With PBEsol ΔSCF on r2SCAN+rVV10 geometries, we obtain for a surface Ti atom (bonded to 5 N and H, and to C of the adsorbate; 0.1 Å below the adsorbate-free surface's top heavy atom) beside intact adsorbed GaEt3 on bare TiN(100) (coverage 0.86 per nm²) (remark: its lab check passed, but had no case like this) a Ti 2p3/2 binding energy shift relative to the substrate peak of 0.06 eV.
With PBEsol ΔSCF on r2SCAN+rVV10 geometries, we obtain for a surface Ti atom (bonded to 8 Si, and to Cl of the adsorbate; level with the adsorbate-free surface's top heavy atom; one of 2 alike) beside reacted TaCl5 (split into Cl4Ta (on Si and Ti) and Cl (on Ti)) on bare (001) surface of C54-TiSi2 (at a coverage of 0.64/nm²) (remark: its lab check passed, but had no case like this; the thin slab distorts; the surface is metastable, as it has a lower form; other products may be lower) a Ti 2p3/2 binding energy shift relative to the substrate peak of 0.55 eV.